First-principles data

orthorhombic Al8Cu3Co3Ni2 (Amm2, No. 38) was studied in r²SCAN, where its mean distance from Co to its 8 nearest neighbours equals 2.496 Å. Within GGA-PBEsol, orthorhombic Al3Co5Fe4 (Imm2, No. 44) is found to have a mean distance from Co to its 8 nearest neighbours of 2.434 Å. Within r²SCAN, orthorhombic Cu3Rh2CoZr3Si6 (F222, No. 22) is found to have a mean distance from Co to its 8 nearest neighbours of 2.466 Å.